Calculated properties

At the DD-RSH-CAM level, a Ru-for-Ga substitution in GaSb-I (remark: an unsure finite-size correction; spin-orbit coupling matters here, and is left out; less sure for a partly filled d or f shell; not converged with the cell's size) shows a (+/0) CTL above the VBM of 0.14 eV and a (+/0) CTL below the CBM of 0.87 eV.
According to r2SCAN with HSE06 band edges, an interstitial P atom in Al7N8Sc in Cm (ordered phase of the alloy) (remark: a lower state may be missing; the guest may have taken a host atom's site; a charge may not be stable; the host's gap may be too narrow) has a (−/3−) CTL above the VBM of 5.05 eV and a (−/3−) CTL below the CBM of 0.29 eV.
According to DD-RSH-CAM, Ce on Hf's site in HfO2 in Pca21 (remark: less sure for a partly filled d or f shell; the carriers may be the host's own; a charge may not be stable; not checked against measurements) has a (−/2−) CTL above the VBM of 6.64 eV and a (−/2−) CTL below the CBM of 0.47 eV.
At the DD-RSH-CAM level, a Sc-for-W substitution in 2H-Se2W (remark: less sure for a partly filled d or f shell; this method missed its lab check) shows a (0/−) CTL above the VBM of 0.42 eV, a (0/−) CTL below the CBM of 1.09 eV, a (−/2−) CTL above the VBM of 0.86 eV and a (−/2−) CTL below the CBM of 0.65 eV.
At the r2SCAN with HSE06 band edges level, a Rh-for-Al substitution in sapphire (Al2O3) (remark: less sure for a partly filled d or f shell; the carriers may be the host's own; a charge may not be stable; the host's gap may be too narrow) shows a (2+/+) CTL above the VBM of 0.84 eV and a (2+/+) CTL below the CBM of 7.27 eV.
According to G0W0@r2SCAN + r2SCAN relaxation energies, interstitial Cu in tetragonal BaTiO3 in P4mm (remark: the perfect host is probably unstable at 0 K; a lower state may be missing; less sure for a partly filled d or f shell; the host's gap is unsure; a doubtful quasiparticle; not converged with the cell's size; not checked against measurements) has a (2+/+) CTL above the VBM of 2.57 eV.
According to r2SCAN with HSE06 band edges, an interstitial Ru atom in O2Zr in P42/nmc (remark: a lower state may be missing; less sure for a partly filled d or f shell; the host's gap may be too narrow) has a (3+/2+) CTL above the VBM of 2.25 eV, a (3+/2+) CTL below the CBM of 3.45 eV, a (2+/0) CTL above the VBM of 4.25 eV and a (2+/0) CTL below the CBM of 1.46 eV.
At the r2SCAN+rVV10 level, free-standing 2H-MoSe2 monolayer containing Mn_Mo beside V_Se (remark: such values missed their lab check) shows a (−/2−) CTL above the VBM of 2.12 eV, a (−/2−) CTL below the CBM of -0.54 eV and a position of the -1/-2 defect transition level relative to E_vac of -3.46 eV.
According to r2SCAN+rVV10 + SOC, Bi adsorbed on free-standing monolayer 1T-PtS2 (remark: depends on the cell's size; its spin or shape changed in this method; such values missed their lab check) has a (+/0) CTL above the VBM of 1.03 eV, a (+/0) CTL below the CBM of 0.98 eV and a position of the +1/0 defect transition level relative to E_vac of -5.57 eV.
At the r2SCAN with HSE06 band edges level, interstitial Cr in α-Si3N4 in P31c (remark: a lower state may be missing; less sure for a partly filled d or f shell; a charge may not be stable; an unsure finite-size correction; the carriers may be the host's own; the host's gap may be too narrow) shows a (3+/2+) CTL above the VBM of 0.09 eV and a (3+/2+) CTL below the CBM of 6.04 eV.
At the DD-RSH-CAM level, an interstitial Na atom in alpha-quartz GeO2 (remark: a lower state may be missing; the host's gap may be too wide; this method missed its lab check) shows a (+/0) CTL above the VBM of 8.18 eV and a (+/0) CTL below the CBM of 0.49 eV.
According to DFT-HSE06, a Bi-for-Al substitution in wurtzite AlN (remark: spin-orbit coupling matters here, and is left out; the host's gap may be too narrow) has a (2+/+) CTL above the VBM of 1.95 eV, a (2+/+) CTL below the CBM of 3.65 eV, a (+/0) CTL above the VBM of 2.62 eV and a (+/0) CTL below the CBM of 2.98 eV.
At the G0W0@r2SCAN + r2SCAN relaxation energies level, a Cu-for-Zn substitution in wurtzite OZn in P63mc (remark: less sure for a partly filled d or f shell; a charge may not be stable; the host's gap may be too narrow; a doubtful quasiparticle; not converged with the cell's size; not checked against measurements) shows a (0/−) CTL above the VBM of 4.07 eV. Experiment gives OZn (P63mc) a defect level below the conduction band of 0.2 eV (for Cu, acceptor, 0/- transition, electrical measurements).
According to r2SCAN with HSE06 band edges, an interstitial As atom in normal spinel Al2MgO4 (remark: a lower state may be missing; an unsure finite-size correction; the host's gap may be too narrow) has a (5+/3+) CTL above the VBM of 1.76 eV, a (5+/3+) CTL below the CBM of 5.42 eV, a (3+/2+) CTL above the VBM of 3.57 eV and a (3+/2+) CTL below the CBM of 3.61 eV.
According to dielectric-dependent range-separated hybrid r2SCAN, La on Pt's site in free-standing monolayer 1T-PtSe2 (remark: such values missed their lab check) has a (+/0) CTL above the VBM of 0.48 eV, a (+/0) CTL below the CBM of 1.99 eV, a position of the +1/0 defect transition level relative to E_vac of -5.96 eV, a (0/−) CTL above the VBM of 1.27 eV, a (0/−) CTL below the CBM of 1.21 eV and a position of the 0/-1 defect transition level relative to E_vac of -5.18 eV.
At the DFT-r2SCAN level, a N–vacancy defect pair (N(O)–Va(In)) in cubic In2O3 (lowest-energy configuration for each charge state) (remark: its two charges lie on unlike sites or axes; not checked against measurements) shows a (2+/0) CTL above the VBM of 1.54 eV, a linear pressure coefficient of ε(+2/0) − E_VBM of -5 meV/GPa and a pressure dependence of the (+2/0) level depth below EC, d(EC − ET)/dP of 39 meV/GPa.
According to G0W0@r2SCAN + r2SCAN relaxation energies, a Pt-for-Y substitution in cubic O3Y2 in Ia-3 (24d site, 6-fold O coordination, mean distance 2.28 Å) (remark: spin-orbit coupling matters here, and is left out; less sure for a partly filled d or f shell; a charge may not be stable; the host's gap may be too narrow; not converged with the cell's size; not checked against measurements) has a (+/0) CTL above the VBM of 2.75 eV and a (0/−) CTL above the VBM of 2.77 eV.
According to DFT-r2SCAN, an Os-for-Si substitution in 4H-CSi in P63mc (cubic-like Si lattice site (k), N↑ − N↓ = 1 at charge +1 and 0 at charge 0 (moments in μB), local-minimum but not lowest-energy structure at charge 0) (remark: this method missed its lab check) has a (+/0) CTL above the VBM of 0.83 eV and a (+/0) CTL below the CBM of 1.78 eV.
At the r2SCAN+rVV10 with HSE06 band edges + a hydrogenic model with r2SCAN's band mass level, an interstitial Cu atom in trigonal Te (remark: an unsure finite-size correction; a lower state may be missing; spin-orbit coupling matters here, and is left out; less sure for a partly filled d or f shell; this method missed its lab check) shows a (+/0) CTL above the VBM of 0.61 eV and a (+/0) CTL below the CBM of 0.00 eV.
According to r2SCAN with HSE06 band edges, a N-for-O substitution in HfO4Zr in P21 (ordered alloy structure, 2a position with a local environment of 2 Zr, 1 Hf and 1 O, site–neighbour distances averaging 2.21 Å) (remark: a charge may not be stable; an unsure finite-size correction; the carriers may be the host's own; the host's gap may be too narrow; this method missed its lab check) has a (5+/4+) CTL above the VBM of 0.09 eV and a (5+/4+) CTL below the CBM of 5.61 eV.
At the DFT-HSE06 level, interstitial O in amorphous In-Ga-Zn oxide (In:Ga:Zn = 3:1:1) (at a site where it rests at charge 0 as a peroxide ion, with O bonded to In at 2.26 Å, In at 2.29 Å, In at 2.31 Å, and O bonded to In at 2.27 Å, In at 2.28 Å) (remark: a learned potential made the glass; not checked against measurements, and a related check on crystals missed; one site in one model) shows a (0/2−) CTL above the VBM of 1.82 eV.
At the DFT-HSE06 level, a substitutional Nb impurity in diamond cubic Si in Fd-3m (lowest-energy configuration for each charge state) shows a (+/0) CTL above the VBM of 0.41 eV, a linear pressure coefficient of ε(+1/0) − E_VBM of 63 meV/GPa and a pressure dependence of the (+1/0) level depth below EC, d(EC − ET)/dP of -81 meV/GPa. Measurements on Si (Fd-3m) find a defect level below the conduction band of 0.62 eV (for Nb, donor, Nb implanted, junction space-charge techniques).
According to r2SCAN+rVV10 + SOC, S on Se's site in free-standing monolayer SnSe (puckered) (remark: such values missed their lab check) has a (0/2−) CTL above the VBM of 1.65 eV, a (0/2−) CTL below the CBM of -0.35 eV and a position of the 0/-2 defect transition level relative to E_vac of -3.00 eV.
According to DD-r2SCAN, a Li-for-Zn substitution in GaInO4Zn in P2/m (cation-ordered cell, M = 1 μB at charge 0, M = 0 μB at charge -1) has a (0/−) CTL above the VBM of 1.29 eV and a (0/−) CTL below the CBM of 2.79 eV.